DFT results

C on N's site next to C on N's site in wurtzite AlN (space group P63mc) (charge +3, spin 1/2, about Cs symmetry, nucleus: N with 4 Al at 1.85 to 1.90 Å, 3.33 Å from the atom with the most spin) was studied in r2SCAN on HSE06 geometries, where its quadrupole coupling eQVzz/h of ¹⁴N equals -0.20 MHz and its net spin on the atom (in its Voronoi cell) equals 0.026 electrons.
Ga-site Fe paired with F in an interstitial position in GaN (charge -1, spin 5/2, about Cs symmetry, nucleus: N with 3 Ga at 1.88 to 1.96 Å and 1 Fe at 2.06 Å, 2.06 Å from the atom with the most spin) was studied in r2SCAN on HSE06 geometries, where its quadrupole coupling eQVzz/h of ¹⁴N equals -0.96 MHz and its net spin on the atom (in its Voronoi cell) equals 0.179 electrons.